DFT results

According to r²SCAN, rhombohedral Zn₂GaSbO₆ (space group R3, rhombohedral) has a number of electrons in occupied 3d states per Zn atom of 9.9, a VBM-referenced center of mass of the occupied Zn 3d partial DOS of -4.16 eV, a number of electrons in occupied 4s states per Ga atom of 0.5, a VBM-referenced center of mass of the occupied Ga 4s partial DOS of -6.16 eV, a number of electrons in occupied 4p states per Ga atom of 0.8 and a VBM-referenced center of mass of the occupied Ga 4p partial DOS of -4.27 eV.

According to HSE06, monoclinic K₂LaYS₄ (space group P2/m, monoclinic) has a calculated direct band gap of 3.34 eV and a calculated band gap including spin-orbit coupling of 3.29 eV.

According to r²SCAN, orthorhombic Pd₂Bi (space group Cmcm, orthorhombic) has a Bi-site Vzz of 5.95 ×10²¹ V/m², a bismuth electric field gradient (EFG) asymmetry parameter of 0.96, a Bi quadrupolar coupling constant CQ (absolute value) of 60.7 MHz and a highest nuclear quadrupole resonance frequency of bismuth of 9.33 MHz.

According to HSE06, monoclinic KIn₂CrCl₆ (space group P2₁/c, monoclinic) has a calculated energy band gap of 2.33 eV.